At the GGA-PBEsol level, VW2Ge3Si3 in Cm (-4.5% biaxial strain in the (001) plane) shows a largest Ge–ligand distance in the first coordination shell of 2.722 Å and a (001) out-of-plane strain of 1.904 %.
At the r²SCAN level, AgIn in P-3m1 shows a lattice parameter a of 3.200 Å, a lattice parameter c of 9.589 Å, a D_calc of 8.698 g cm⁻³, a mean nearest-neighbour (NN) spacing of 2.915 Å, a shortest center-to-vertex distance in the Ag coordination polyhedron of 2.846 Å and a largest Ag–ligand distance in the first coordination shell of 3.200 Å.
According to GGA-PBE, LaLuO3 in R-3c has a hole conductivity effective mass (directional harmonic mean) of 0.922 mₑ.
At the GGA-PBEsol level, SnZrPb2O6 in Amm2, No. 38 shows an energy relative to the Pmm2 ordering of -9.527 meV per atom.